Simulation summary

With MGGAC, we obtain for a sheet of AgHS (space group Aem2) (1 layer) a computed minimum direct band gap of 2.589 eV. Calculations on trigonal Ca1 Pb2 Te3 (space group P-3m1, No. 164) with r2SCAN+SOC yield a hole conductivity effective mass (directional harmonic mean) of 0.120 m_0. Calculations on tetragonal Al5 Fe2 Ti1 (space group I4/mmm, No. 139) with MACE-MPA-0 (machine-learned potential) (remark: doubtful: it relaxed to a cell whose proportions differ from the given one's by over 8%) yield a cell volume per atom of 13.9 Å^3/atom. Calculations on nickel-site copper (Cu_{Ni}) in CdI2-type NiO2 (on 1 of 9 sublattice sites) with rVV10 yield a net spin magnetisation per cell of 0.999 μB and a maximum local spin moment of 0.420 μB. Calculations on Hf3Ni2SiGe3 (space group Cm) with PET-OMat-S (machine-learned potential) yield a cell volume per atom of 16.0 Å^3/atom. With HSE03, we obtain for the (10-10) surface of RbK2I3 (space group P-3m1) (13.1 Å film) a computed band-gap energy of 3.32 eV. With r2SCAN, we obtain for Fe substituting for Ni (next to 5 Co, 4 Ni and 3 Pd) in Co4Pd3Ni3 (space group Cm) (1 in 9) an energy of substitution of -0.36 eV. As measured, TiO2 (brookite, Pbca) has a mean surface energy of 1 J/m² (calorimetry). Calculations on the (010) face of brookite TiO2 (space group Pbca, No. 61) (13.8 Å slab) with SevenNet-l3i5 (machine-learned potential) yield a surface energy per unit area of 0.80 J/m2. Calculations on In3AlAsSb3 (space group Amm2) with HSE06 yield a computed max. energy gap near E_F of 0.367 eV and a computed energy gap between occupied and unoccupied states of 0.367 eV. Calculations on Co substituting for Ag (site 2 of 2) in Ag3PS4 (space group Pmn21) (1 in 12) with r2SCAN+rVV10 yield an energy of substitution of 0.21 eV. Calculations on Ca substituting for Mg in MgZn2S2Te (space group Imm2) (1 in 5) with MACE-MPA-0 (machine-learned potential) yield an energy of substitution of -0.73 eV. With MACE-MPA-0 (machine-learned potential), we obtain for Fe4Ni5 (space group Immm) a lowest ω_opt(Γ) (< 0 if imaginary) of -65.03 cm⁻¹. Calculations on copper-site iron (Fe_{Cu}) in cubic Cu1 Pt7 (space group Fm-3m, No. 225) (on 1 of 4 sublattice sites) with HSE06 (remark: doubtful) yield an energy of substitution of -1.47 eV. With r2SCAN+SOC, we obtain for Hg substituting for Au in Au3Ag3Al2 (space group P-62m) (1 in 9) a near-Fermi-level density of states (DOS, window half-width ≈ 0.4 eV) of 0.219 states/eV per atom. Calculations on the (010) face of monoclinic S1 Sb2 W1 (space group C2/m, No. 12) (7.9 Å slab) with PBEsol yield a near-Fermi-level density of states (DOS, window half-width ≈ 0.2 eV) of 0.526 states/eV per atom. Calculations on the (010) face of triclinic O7 Ti2 V2 (space group P-1, No. 2) (15.0 Å slab) with r2SCAN+rVV10 yield an EA of 5.11 eV. With PBEsol, we obtain for a film, in (101) orientation, of Al3 Fe2 Mn1 (~8 Å slab cut parallel to the {310} planes of the cubic parent structure) a workfunction of 4.23 eV. With BEEF-vdW, we obtain for Sc2Co3Cu2Au2 (space group Fmm2) (remark: doubtful: it includes the strain energy of another functional's geometry) a ΔE_mix vs. Fmmm Sc2Co3Cu4 and Fmmm Sc2Co3Au4 of -31.31 meV atom⁻¹. With rev-vdW-DF2, we obtain for monoclinic F2 Ni1 S2 Se4 (space group Cm, No. 8) a hole conductivity effective mass (directional harmonic mean) of 0.857 m_0 and a ΔE_mix vs. P-1 NiS6F2 and P-1 NiSe6F2 of 10.43 meV atom⁻¹. Calculations on monoclinic O5 Ti1 W1 (space group Cm, No. 8) with r2SCAN yield a formation energy of -2.65 eV per atom. With HSE06, we obtain for the (11-20) face of hexagonal Al1 In1 Sc1 (space group P-6m2, No. 187) (9.3 Å slab) a computed band-gap energy of 0.00 eV. Calculations on gold-site silver (Ag_{Au}) (6-fold site) in orthorhombic Au7 In1 Sb2 Sn2 (space group Fmmm, No. 69) (on 1 of 14 sublattice sites) with MS-PBEl yield a near-Fermi-level density of states (DOS, window half-width ≈ 0.4 eV) of 0.432 states/eV per atom. With HSE06+D3, we obtain for a sheet of NbSe2Cl2 (space group P-1) (2 layers) a computed band-gap energy of 2.07 eV. Calculations on a neutral vacancy on the tellurium sublattice (V_{Te}) (site 3 of 4) in triclinic Ge8 S3 Se1 Te4 (space group P1, No. 1) (32-atom host supercell, chemical potentials taken from the elemental phases) with r2SCAN (remark: doubtful: it includes the strain energy of another functional's geometry) yield a defect formation enthalpy ΔH_f of 1.50 eV.